Computed values

* clean TiN (100) facet, reaction RuO4 → RuO3* + O* at a full inhibitor layer of butanal (bound by butanal → C4H7O* + ½ H2; 5.6 per nm²), cell footprint 1.78 nm², gas pressure set to 10 Pa: transition-state theory on rev-vdW-DF2//r²SCAN+rVV10 (remark: not checked against measurements; a higher saddle may lie on the way; each molecule is taken to wait as the bound ion; from a constrained structure, not a true saddle; its electronic state is in doubt; the inhibitors move aside, over an unknown barrier; the top may be a constrained point on the way into the layer; with estimated vibrations) log10 of the reaction probability per collision (250 °C) -5.1
* clean Mo(110) surface, reaction MoCl5 → MoCl4* + Cl* at a full inhibitor layer of hexafluoroacetylacetone (enol) (bound by Hhfac → C5HO2F6* + ½ H2; 2.6 per nm²), less one molecule per cell,, cell footprint 1.54 nm², gas pressure set to 10 Pa: transition-state theory on r²SCAN+rVV10 (remark: not checked against measurements; an upper limit; with estimated vibrations) log10 of the reaction probability per collision (400 °C) 0.0
* clean W(110) surface, reaction Hf(NO3)4 → HfN4O12* (with its ring open) at a full inhibitor layer of butanethiol (bound by BuSH → C4H9* + S* + ½ H2; 2.7 per nm²), less one molecule per cell,, cell footprint 1.48 nm², gas pressure set to 10 Pa: transition-state theory on r²SCAN+rVV10 (remark: not checked against measurements; a higher saddle may lie on the way; an upper limit; with estimated vibrations) log10 of the reaction probability per collision (250 °C) 0.0